DFT results

Calculations on Sb<sub>3</sub>Se<sub>6</sub>Y (001) (space group #11) with r2SCAN+rVV10 yield an ionization energy of 5.5 eV. With r2SCAN+U, we obtain for Mn<sub>2</sub>O<sub>6</sub>Pb (10-12) (space group #162) an ionization energy of 7.0 eV. Calculations on the (100) surface of Ni2GeO4 (space group Fd-3m) with r2SCAN+U yield an ionization energy of 7.0 eV. With r2SCAN+rVV10, we obtain for the (001) surface of MgHg2CdTe4 (space group I-42m) an ionization energy of 5.6 eV.